According to r²SCAN, diffusion of interstitial O in titanium diboride (No. 191) (highest saddle point along the three-dimensional migration path, O with 2 B in its first coordination shell) has a d_min(O-B) of 1.36 Å, a distance from O to the nearest ideal B lattice site of 0.96 Å and a site-to-site distance d for the O jump of 1.46 Å.